DFT results

HSE06 ΔSCF on r2SCAN geometries run on Ga2O3 with an amorphous structure, Ga atom (neighbours O at 1.84, 1.88, 1.96, 1.96 and 2.02 Å; nearest metal Ga at 2.97 Å; 2.41 Å from the defect) at interstitial H (charge +1; as a hydroxyl; nearest metals Ga at 2.4 Å, Ga at 2.4 Å, Ga at 2.5 Å, Ga at 2.5 Å and Ga at 2.6 Å) (remark: not checked against measurements; a learned potential made the glass; without the cell's charged background, about 0.2 eV higher per unit of positive charge) finished: Ga 2p core-level binding energy shift relative to the Ga average in the defect-free film = 0.03 eV